Simulation summary

Task: estimate the r2SCAN result for monoclinic Ga₂Cu₂Ni₃ (space group C2/m).
Answer: spectral width of the hyperbolic regime 0.00 eV and average imaginary part of the interband relative permittivity (800–2500 nm) 34

Task: estimate the r2SCAN result for monoclinic In₂IrSr₂ (space group C2/m).
Answer: bulk modulus 44 GPa